| Formula | Space group | System | Functional | Result |
|---|---|---|---|---|
| Ga3Ir2NiTi3 | No. 189 | (10-10) surface, t_film = 18.4 Å | r²SCAN | mean distance to the nearest neighbour 2.534 Å; distance between the film's outermost nuclei 16.60 Å; shortest distance between two atoms 2.420 Å |
| AcNaTe2 | - | (11-20)-oriented slab, thickness ≈ 9 Å, indexed as {110} in the underlying cubic cell, Bi substituted for the outermost Ac | GGA-PBEsol | mean distance to the nearest neighbour 3.047 Å; height between the outermost atoms 7.244 Å; distance from a replaced site to the nearest atom of the rest of the film 2.953 Å |
| In5PAs2Sb2 | Imm2 | (100) surface, 4.4 Å film | r²SCAN | mean distance to the nearest neighbour 2.599 Å; distance between the film's outermost nuclei 3.512 Å; shortest distance between two atoms 2.492 Å |
| Ga2V3 | No. 127 | (100) surface, t_film = 6.5 Å | r²SCAN | mean distance to the nearest neighbour 2.511 Å; distance between the film's outermost nuclei 5.614 Å; shortest distance between two atoms 2.501 Å |
| NbPt3Rh | - | (001)-oriented slab, ~8 Å slab cut parallel to {110} of the tetragonal parent structure, with Ta occupying the outermost Nb sites | GGA-PBEsol | mean distance to the nearest neighbour 2.632 Å; height between the outermost atoms 5.724 Å; distance from a replaced site to the nearest atom of the rest of the film 2.603 Å |
| In6MgSn2 | No. 164 | (11-20) surface, t_film = 5.2 Å | GGA-PBEsol | mean distance to the nearest neighbour 3.188 Å; distance between the film's outermost nuclei 3.222 Å; shortest distance between two atoms 3.157 Å |
| Gd2SCl4 | C2/c | (001) surface, 3.4 Å film | GGA-PBEsol | mean distance to the nearest neighbour 2.594 Å; distance between the film's outermost nuclei 3.459 Å; shortest distance between two atoms 2.526 Å |
| ZnAs2 | P21/c | (001) surface, 7.8 Å film | HSE | mean distance to the nearest neighbour 2.394 Å; distance between the film's outermost nuclei 6.706 Å; shortest distance between two atoms 2.373 Å |
| CaIr2Zr | No. 123 | (110) surface, t_film = 9.1 Å | r²SCAN | mean distance to the nearest neighbour 2.785 Å; distance between the film's outermost nuclei 7.605 Å; shortest distance between two atoms 2.645 Å |
| Co5IrNi | No. 107 | (100) surface, t_film = 3.8 Å | GGA-PBEsol | mean distance to the nearest neighbour 2.336 Å; distance between the film's outermost nuclei 2.480 Å; shortest distance between two atoms 2.234 Å |
| Cu3AsSe4 | Pmn21 | (110) surface, 10.1 Å film | r²SCAN | mean distance to the nearest neighbour 2.351 Å; distance between the film's outermost nuclei 9.526 Å; shortest distance between two atoms 2.273 Å |
| BaCuAlSi2 | I-4m2 | (100) surface, 4.3 Å film | r²SCAN | mean distance to the nearest neighbour 2.590 Å; distance between the film's outermost nuclei 2.945 Å; shortest distance between two atoms 2.363 Å |